DFT-HSE06 predicts that SnPd₂Li (Fm3̄m, no. 225) (in the ZrPd₂Sn lattice) has a calculated band gap of 0.0 eV.
DFT-HSE06 predicts that TiTa₂ (I4/mmm, no. 139) has a calculated band gap of 0.0 eV.
HISS predicts that Cu₂CaGe₂ (I4/mmm, no. 139) has a calculated band gap of 0.0 eV.
optPBE-vdW predicts that Ga₅InP₃As₃ (P3m1, no. 156) (in the InGa₅P₃Sb₃ lattice) has a calculated band gap of 0.0 eV.
DFT (LDA) gives GaSb₂O₄Br (P4/mmm, no. 123) a calculated band gap of 1.1 eV.
evGW0@r²SCAN predicts that Zn₃MgS₂Se₂ (R3m, no. 160) (+1% [0001] uniaxial strain) has a calculated band gap of 3.0 eV.
HSE03 predicts that C54 titanium digermanide (Fddd, no. 70) (-1.5% [001] uniaxial strain) has a calculated band gap of 0.0 eV. Experiment gives unstrained TiGe2 (Fddd) a band gap of 0 eV (metallic, no gap).
DFT-HSE06 gives VMn₃Se₈ (P3̄m1, no. 164) a calculated band gap of 0.0 eV.